## indium aluminum arsenide InAl2As3 [Imm2, #44], -3.6% biaxial strain parallel to (001), zero out-of-plane strain
PET-MAD-S 1.6 (machine-learned potential) results
remark: without LO-TO splitting
highest-frequency Γ mode without LO–TO splitting: 390 cm^-1

## CsYSTe [R3m, #160]
GGA-PBEsol results
remark: without LO-TO splitting
highest-frequency Γ mode without LO–TO splitting: 231 cm^-1